DFT results

[DD-RSH-CAM] TiSi3O8 (P3, #143): theoretical largest gap near EF = 10.03 eV, theoretical electronic gap between occupied and empty levels = 10.03 eV
[r2SCAN] Sn2TiO4 (P42/mbc, #135), nickel-for-tin substitution, 1 in 8: total spin moment per cell = 2 μ_B, highest spin magnetic moment among all atomic sites = 1.576 μ_B
[HSE06] Cs3RbSr4Sb4 (I4mm, #107): aggregate shear-wave velocity VS = 1.370 km s⁻¹, Debye temperature (elastic) = 125.5 K
[HSE06] Cd3ZnSTe3 (Amm2, #38), neutral zinc vacancy defect, 32-atom cell, from the pure elements (remark: doubtful: it includes the strain energy of another functional's geometry): E_form = 2.69 eV
[MN15-L] Mg2Sc2Ag3Zn (P-4m2, #115): DOS near EF (about ±0.4 eV) = 0.564 states/eV per atom
[PBEsol] Sc4Ir2Si (R-3m, #166): atomic volume = 18.4 Å^3/atom
[HSE06] NbRh (P4/mmm, #123), sodium-for-niobium substitution, 1 in 16 (remark: doubtful: it includes the strain energy of another functional's geometry): substitution energy E_sub = 2.50 eV
[HISS] ScZr3In3, (0001) film, about 12 Å thick (on the ordered crystal's own axes): work function = 3.94 eV
[MACE-MPA-0 (machine-learned potential)] ScCu4In3O8 (P2/m, #10), phosphorus-for-oxygen substitution (site 2 of 4), 1 in 16: substitution energy E_sub = 4.28 eV
[PBEsol] Mg2Pd3Sn2 (R3m, #160), (11-20) surface, 9.0 Å film: work function = 4.23 eV
[HSE06] MgHf2Zr (P4mm, #99), (110) surface, 4.4 Å film (remark: doubtful: it includes the strain energy of another functional's geometry): surface energy = 1.49 J/m²
[LDA] ZrSnS3Se (Cm), sheet, 1 layer (remark: doubtful: the smearing may have much effect on the result): electron affinity χ = 6.41 eV